Calculated properties

wurtzite ZnO with Li on 4.17% of the cation sites and Y on 4.17% of the cation sites, stress-free, one quasi-random Zn44Li2Y2O48 cell, single domain by r2SCAN+rVV10 => clamped-ion term e33^(0) -0.65 C/m2, relaxed-ion minus clamped-ion piezoelectric constant e33 2.24 C/m2, elastic constant C33 without internal-strain relaxation 297 GPa
thermal ALD of Al3Sc on Al/Sc-terminated Al3Sc(111) from Sc(MeCp)3, then Al(CH3)3, then H2, doses: 10 Pa for 2 s then 100 Pa for 10 s then 100 Pa for 10 s, with 5 s purges by a mean-field microkinetic model on r2SCAN+rVV10//rev-vdW-DF2 (worse than guessing on published processes) (remark: this model missed its lab check; growth from the precursor alone may be false; the precursor already loosens a ligand as it lands; the model has no sink for the precursor's carbon, so any that stays limits growth; the cycles deposit an excess of the co-reactant's metal, with solid C favoured; the co-reactant alone keeps depositing its own metal) => net Al deposition per ALD cycle at 400 °C 70 atoms/nm², net Sc deposition per ALD cycle at 400 °C 0.00 atoms/nm²